Computed values

| crystal | space group | theory | remark | formation enthalpy [eV/atom] |
|---|---|---|---|---|
| LaReSi2 | #63 | SevenNet-0 (machine-learned potential) | - | -0.58 |
| ScAuTe2 | #160 | DFT (PBEsol) | - | -0.70 |
| VMo2AlC2 | #194 | LAK | doubtful: it includes the strain energy of another functional's geometry | -0.29 |
| VTiCN | #109 | hybrid DFT (HSE06) | doubtful: it includes the strain energy of another functional's geometry | -1.13 |
| LaNiAl3 | I4mm | BLYP | - | -0.63 |
| La2Co4ZnGe3 | #115 | DFT (PBEsol) | - | -0.49 |
| HfNiCuIn | F-43m | DFT (PBEsol) | - | -0.34 |
| Zr2Pd3Si | #166 | hybrid DFT (HSE06) | doubtful: it includes the strain energy of another functional's geometry | -0.73 |
| AlSnSe2 | #140 | DFT (r2SCAN) | - | -0.67 |
| La2Zn3 | #164 | DFT (r2SCAN) | - | -0.22 |
| SrLaI5 | #15 | PET-OMat-S (machine-learned potential) | - | -1.67 |
| InTeS | #63 | hybrid DFT (HSE06) | - | -0.40 |